First-principles data

## Sr2InO3F (No. 129)
HISS results
computed band gap: 4.44 eV

## Ta5Mo (No. 12), keeping the V5Mo lattice
r2SCAN+rVV10 results
density of states within about 0.2 eV of the Fermi level: 0.804 states/eV per atom

## Nb2W3Mo4 (No. 164)
PBEsol results
remark: without LO-TO splitting
highest zone-center phonon frequency: 254 cm-1

## Ba3OSe2 (No. 164)
r2SCAN results
hole mass (harmonic mean over directions): 0.610 m_e

## Al5As4Sb (No. 119)
PBEsol results
volume: 24.0 Å³/atom

## HfTi2In (No. 47)
HSE06 results
transverse speed of sound in a polycrystal: 2.535 km/s
elastic Debye temperature: 312.7 K

## Rb2ZnGeS4 (I-42m), on the lattice of Rb2ZnGeSe4
DD-RSH-CAM results
computed smallest direct gap: 4.571 eV

## PrSeF (No. 129), keeping the PrSF lattice
HSE06 results
net magnetic moment: 0.67 μB/atom